{"compound": "Bi4Cu4S9", "space_group": "Pnma", "method": "r2SCAN meta-GGA", "net spin moment [μB/atom]": 0.00}
{"compound": "TlAcTe2", "space_group": "R-3m", "method": "r²SCAN+rVV10", "net spin moment [μB/atom]": 0.00}
{"compound": "ordered Mg0.9375Zn0.0625S", "space_group": "I-43m", "method": "r2SCAN meta-GGA", "net spin moment [μB/atom]": 0.00}
{"compound": "MgMnGeO4", "space_group": "Pnma", "method": "r²SCAN+U", "net spin moment [μB/atom]": 0.00}
{"compound": "ScTi2O5", "space_group": "Cmcm", "method": "r2SCAN meta-GGA", "net spin moment [μB/atom]": 0.00}
{"compound": "B3AsP2", "space_group": "P3m1", "method": "r²SCAN+rVV10", "net spin moment [μB/atom]": 0.00}
{"compound": "Dy14In2O23(O2)", "space_group": "P1", "method": "r2SCAN meta-GGA", "remark": "4f moments left out", "net spin moment [μB/atom]": 0.00}
{"compound": "KBaSr2CdAsS3", "space_group": "Pm", "method": "r2SCAN meta-GGA", "net spin moment [μB/atom]": 0.00}
{"compound": "YIr", "space_group": "Cmcm", "method": "r2SCAN meta-GGA", "net spin moment [μB/atom]": 0.00}
{"compound": "Na3BO3", "space_group": "P63/m", "method": "HSE06 hybrid DFT", "net spin moment [μB/atom]": 0.00}
{"compound": "CaMg5N4", "space_group": "P63/mmc", "method": "r2SCAN meta-GGA", "net spin moment [μB/atom]": 0.00}
{"compound": "PdIn2O4", "space_group": "P21/c", "method": "r²SCAN+rVV10", "net spin moment [μB/atom]": 0.00}
{"compound": "Hf12TlGe4C6Bi", "space_group": "P-6", "method": "r2SCAN meta-GGA", "net spin moment [μB/atom]": 0.00}
{"compound": "RuSbTe", "space_group": "Pnma", "method": "r2SCAN meta-GGA", "net spin moment [μB/atom]": 0.00}
{"compound": "SrPtSn", "space_group": "P-62m", "method": "DFT (PBEsol)", "net spin moment [μB/atom]": 0.00}
{"compound": "CuSc3GeS7", "space_group": "R-3", "method": "r2SCAN meta-GGA", "net spin moment [μB/atom]": 0.00}
{"compound": "NbO2", "space_group": "I41/amd", "method": "r2SCAN meta-GGA", "net spin moment [μB/atom]": 0.00}
{"compound": "perovskite SrRhO3", "space_group": "Pnma", "method": "r2SCAN meta-GGA", "net spin moment [μB/atom]": 0.20}
{"compound": "Ti19GeS36", "space_group": "P-3m1", "method": "r2SCAN meta-GGA", "net spin moment [μB/atom]": 0.00}
{"compound": "Sr6Ce2O9", "space_group": "Cmcm", "method": "r2SCAN meta-GGA", "remark": "the magnetic order is undecided", "net spin moment [μB/atom]": 0.12}
{"compound": "AlTi4N4", "space_group": "P63/mmc", "method": "r2SCAN meta-GGA", "net spin moment [μB/atom]": 0.00}
{"compound": "Ta4MoC5", "space_group": "P63/mmc", "method": "r2SCAN meta-GGA", "net spin moment [μB/atom]": 0.00}
{"compound": "HoCo2Ga", "space_group": "Pmma", "method": "r2SCAN meta-GGA", "remark": "4f moments left out; the magnetic order is undecided", "net spin moment [μB/atom]": 0.00}
{"compound": "PdZn15Ge8Si8As32", "space_group": "P-4", "method": "r²SCANh", "net spin moment [μB/atom]": 0.00}
{"compound": "ordered ZnSn0.5Ge0.5N2", "space_group": "Pmn21", "method": "r²SCAN+rVV10", "net spin moment [μB/atom]": 0.00}
{"compound": "TlScHfSe4", "space_group": "Pnma", "method": "r2SCAN meta-GGA", "net spin moment [μB/atom]": 0.00}
{"compound": "Ga2Ti2O7", "space_group": "C2/c", "method": "r2SCAN meta-GGA", "net spin moment [μB/atom]": 0.00}
{"compound": "alpha-As2Te3", "space_group": "C2/m", "method": "r²SCAN+D4", "net spin moment [μB/atom]": 0.00}
{"compound": "Pd4B", "space_group": "C2/c", "method": "r2SCAN meta-GGA", "net spin moment [μB/atom]": 0.00}
{"compound": "NbTe2", "space_group": "P63/mmc", "method": "r²SCAN+rVV10", "remark": "the magnetic order is undecided", "net spin moment [μB/atom]": 0.29}
{"compound": "SrCu2GeS4", "space_group": "P3121", "method": "r2SCAN meta-GGA", "net spin moment [μB/atom]": 0.00}
{"compound": "Ca2GeO4", "space_group": "Pbam", "method": "HSE06 hybrid DFT", "net spin moment [μB/atom]": 0.00}